Calculated properties

1. rhombohedral V3HfO6 in R-3, no. 148, under biaxial strain of -1.6% in the (0001) plane: HSE a-axis length 7.615 Å, lattice parameter c 13.76 Å, density 6.161 g/cm^3, average nearest-neighbor distance ⟨dNN⟩ 1.892 Å, minimum distance from V to its nearest neighbors 1.857 Å, maximum distance from V to its first-shell neighbors 2.215 Å
2. tetragonal ZrLi4S4 in I-42m, no. 121: GGA-PBEsol a-axis length 5.983 Å, lattice parameter c 10.78 Å, density 2.128 g/cm^3, average nearest-neighbor distance ⟨dNN⟩ 2.425 Å